According to r2SCAN+rVV10, TiCp2Me2 adsorbed on bare Cu(111) (non-dissociative adsorption, θ = 1.14 nm⁻²) has a shortest bond from adsorbate H to surface Cu of 2.12 Å, a largest change in Ti-C bond length on adsorption of -0.022 Å and a largest change in C-H bond length on adsorption of 0.015 Å.